* Cd2STe [P-4m2], +1.2% uniaxial strain along [100]: PET-MAD-S 1.6 (machine-learned potential) strain energy 0.437 meV per atom, applied uniaxial stress (σ > 0 for tension) 0.411 GPa